{"compound": "free-standing HfO2 slab (parent phase: tetragonal P42/nmc, orientation: (100), cation layers: 8)", "system": "indexed on a 3.6 × 3.6 × 5.2 Å cell, at -1.5% biaxial strain, bare", "method": "one-shot HSE06 on r2SCAN+rVV10 orbitals and geometries", "remark": "not checked against measurements; the film left that phase as it relaxed, and what it became depends on the search", "surface excess energy per unit area, averaged over both sides and referenced to the equally strained crystal [J/m²]": 1.176, "energy above the unstrained bulk P21/c phase [meV per cation]": 501.1}